DFT results

When a free-standing (10-10) film of 6 cation layers cut from wurtzite (P63mc) AlN (3×2 cell, bare, doped with 1 Lu for Al per 92 Å² cell, dopants in the second cation layer) is calculated with r²SCAN+rVV10 (remark: not checked against measurements), the mean change on doping in the bond vectors of cation layer 1 (counted from the face near the dopants) is 0.08 Å, the mean change on doping in the bond vectors of cation layer 2 (counted from the face near the dopants) is 0.07 Å, the mean change on doping in the bond vectors of cation layer 3 (counted from the face near the dopants) is 0.02 Å, the mean change on doping in the bond vectors of cation layer 4 (counted from the face near the dopants) is 0.00 Å, the mean change on doping in the bond vectors of cation layer 5 (counted from the face near the dopants) is 0.00 Å and the mean change on doping in the bond vectors of cation layer 6 (counted from the face near the dopants) is 0.00 Å.

When orthorhombic nickel germanide (NiGe) in Pnma, #62 (MnP-type structure, axes b < a < c, in tension along [100], other stresses relaxed) is calculated with DFT-r2SCAN, the volume change (at 26.2% tensile strain) is 2.6 % and the volume change (at 27.5% tensile strain) is 2.3 %.

When an ordered monolayer of the aminosilane C16H37NSi (O-H* + R-SiMe2(NMe2) → O-SiMe2R* + HNMe2, R = dodecyl) on 4H-SiC(0001), with one OH on each top Si atom (2.44 molecules per nm², 1 per cell) is calculated with BEEF-vdW on rev-vdW-DF2 geometries (remark: this kind of calculation missed its lab check; on the hexagonally stacked one of this polytype's two terraces; such changes were mostly too negative; the uncoated slab has two close forms, which differ in work function), the change in work function on coating (the step in the vacuum level, with no band bending) is -0.18 eV.

When an N atom (in F4H3N2W; bonded to H, N and W; donating an H bond to O) of the adsorbed product of the step O-WF5* + N2H4 → O-WF4(NHNH2)* + HF (earlier: WF6 binds at O-H and loses F as HF) on hydroxylated α-cristobalite SiO2(101) (single silanols, 4.9 OH/nm²) (coverage 0.61 per nm²) is calculated with PBEsol ΔSCF on r²SCAN+rVV10 geometries (remark: not checked against measurements; the product may have lower forms), the core-level N 1s binding-energy shift (relative to N bonded to 2 H and N in gaseous N2H4) is -0.44 eV.

We ran optB86b-vdW on r²SCAN geometries on vacancy-assisted Bi migration in trigonal Ni2Al3 intermetallic in P-3m1, #164 (on Al's site, paired with a vacancy of Al, rich limits set by the pure elements or spontaneous vacancies, ignoring other compounds) (remark: the same calculation in r2SCAN missed its lab check; an upper bound; diffusion in real samples may be far faster) and found that its activation energy of diffusion with equilibrium vacancies (Ni-rich) is 2.40 eV and its activation energy of diffusion with equilibrium vacancies (Al-rich) is 3.42 eV.

We ran DD-r²SCAN + one-dimensional multiphonon theory with HSE06 coupling on the C_As-Vac_Ga associate in gallium arsenide (GaAs) (net spin 1 μB at charge -1 and 2 μB at charge -2, in a metastable form at charge -1) (remark: may be a broken-symmetry spin state; the pair isn't bound at some charges; from an extrapolated curve; such values missed their lab check badly, and real capture can be far faster) and found that its direct multiphonon capture cross-section at 300 K (hole capture at charge -2) is 1.6e-14 cm².

We ran r²SCAN+rVV10 on the reaction Al-O + H2 → Al-H + H-O of one molecule with one Al-O bond in a-Zr2Al2O7 (at one 1.73 Å bond picked as typical, with the attacked Al bonded to 4 O, and the leaving O to 2 Al and 1 Zr at angles of 117° and 130° to the bond, with the molecule beside it, before it reacts) (remark: a learned potential made the glass; other bonds change too) and found that its distance from the attacked Al to the leaving O is 1.74 Å, its distance from the attacked Al to the molecule's attacking H is 2.38 Å, its distance from the molecule's attacking H to the transferred H is 0.74 Å and its distance from the leaving O to the transferred H is 2.11 Å.

We ran PBEsol on r²SCAN geometries on rhenium in place of an iridium atom in amorphous Ir45Ta55 (mean over sites) (remark: not checked against measurements; a learned potential made the glass; only 2 sites gave a value) and found that its substitution energy (against bulk Re and bulk Ir) is 0.92 eV.

We ran HSE06-D3(BJ)//r²SCAN+rVV10 on the reaction NH3(g) + Cl* → NH2* + HCl(g) (exchange with a surface group; the molecule's H atom bonds to the surface group's Cl atom, and the rest of the molecule stays on the surface) at a surface Ga atom on GaN (10-10) surface, otherwise clean (a neighbouring N bears H, 1.32 nm² cell) (remark: not checked against measurements; a higher saddle may lie on the way; the barrier may be largely the molecule's release from another site) and found that its activation barrier (from the adsorbed state) is 2.98 eV, its transition-state energy (relative to the separated reactants) is 1.09 eV, its reverse barrier (from the adsorbed products) is 0.19 eV and its overall barrier (largest rise from any state to a later one, desorption included) is 3.44 eV.

We ran HSE06 on r²SCAN geometries on a Zn atom (bonded to 4 O; 3.44 Å from the defect) at an O vacancy holding one H (charge +1; as H on metal; the missing O was bonded to 1 In and 3 Zn; nearest metals Zn at 2.0 Å, Zn at 2.1 Å, In at 2.4 Å, Zn at 2.8 Å and Zn at 3.4 Å) in amorphous In-Zn oxide (In:Zn = 1:3) (remark: such values missed their lab check; a learned potential made the glass) and found that its quadrupole coupling C_Q of ⁶⁷Zn is 10.9 MHz.

When a Ga atom (bonded to 6 O; to 5 O without the defect; 2.37 Å from the defect) at interstitial H (charge -1; as a hydroxyl; nearest metals Zn at 2.3 Å, Ga at 2.4 Å, Zn at 2.9 Å, Ga at 2.9 Å and Ga at 3.1 Å) in amorphous Ga-Zn mixed oxide with a molar Ga-to-Zn ratio of 2:1 is calculated with LAK on r²SCAN geometries (remark: such values missed their lab check; a learned potential made the glass; metals trap two of the electrons; includes a lasting rearrangement of the glass), the quadrupole coupling C_Q of ⁷¹Ga is -6.0 MHz.

We ran r²SCAN-D4//ωB97X-D3(BJ) on the gas-phase dissociative ionization e⁻ + ScCl2(OtBu) → ScCl(OtBu) + Cl⁺ + 2 e⁻ (remark: not checked against measurements) and found that its thermochemical threshold energy at 0 K is 18.33 eV.